Calculated properties

compound & space group & method & remark & E_mix (ref. CsRbHCl and CsRbHBr, both R3m) [meV/atom] \\
\hline
Cs3Rb3H3Br2Cl & Cm & HSE & doubtful: it includes the strain energy of another functional's geometry & 1.274 \\